DFT results

| formula | case | method | magnitude of the imaginary frequency [cm-1] | Ru-H distance (additional bond between the two reactants) [Å] | Ru-H Mayer bond order (additional bond between the two reactants) | total Hirshfeld charge on the first reactant's atoms [e] |
|---|---|---|---|---|---|---|
| transition state of the gas-phase silylation RuCp2 + SiH4 → Ru(SiH3)Cp + CpH | 2-step reaction in the singlet state, step 1 | ωB97X-D3(BJ) | 228 | 1.98 | 0.20 | 0.08 |